Calculated properties

With DFT-r2SCAN, we obtain for TlVO2(TeO3) [No. 33] a volume of 15.6 Å³/atom. Calculations on La2Co2Si [No. 15] with DFT-r2SCAN yield a permittivity at 633 nm (ε1) of 1.4 and a permittivity at 633 nm (ε2) of 29. Calculations on ordered Cs1.5K0.5NO3 [No. 164] with DFT-r2SCAN yield a volume of 20.3 Å³/atom. With DFT-r2SCAN, we obtain for YGaNpO6 [P-31c] a magnetisation of 0.099 T. With r2SCAN+rVV10, we obtain for CsCeTe2 [No. 166] a cohesive energy of 4.21 eV/atom, a density of 5.21 g/cm³ and a formation energy with spin-orbit coupling of -1.672 eV/atom. Calculations on Mg2NbPt3Bi3 [No. 9] with DFT-r2SCAN yield a resistivity times mean free path along worst axis of 745 ×10⁻¹⁶ Ω m². Calculations on Ba2SiS4 [No. 11] with r2SCAN+rVV10 yield an electrons per atom (filled shells, Ba 5p) of 6.0, a band centre from the valence band top (filled shells, Ba 5p) of -11.82 eV, an electrons per atom (filled shells, Si 3p) of 2.3, an electrons per atom (filled shells, S 3p) of 5.0 and a band centre from the valence band top (filled shells, S 3p) of -1.66 eV. Calculations on TaRh2Pd [No. 123] with DFT-r2SCAN yield a calculated band gap of 0.00 eV. Calculations on Y2MnS4 [Cmc21] with DFT-r2SCAN yield a magnetic moment of 0.00 μB/atom. Calculations on SrNiZn3 [No. 63] with DFT-r2SCAN yield a nearest neighbours (Ni–Zn) of 2.43 Å and a nearest neighbours (Sr–Zn) of 3.14 Å. Calculations on Mg2Ge3O8 [No. 12] with GW (G0W0 from r2SCAN) yield a calculated least direct gap of 6.62 eV, a quasiparticle weight at valence top of 0.79, a quasiparticle weight at conduction bottom of 0.85, a calculated band gap with spin-orbit coupling of 6.33 eV and a calculated least direct gap with spin-orbit coupling of 6.62 eV. With DFT-r2SCAN, we obtain for TaNi6In [No. 123] a permittivity at 633 nm (ε1) of -12 and a permittivity at 633 nm (ε2) of 30.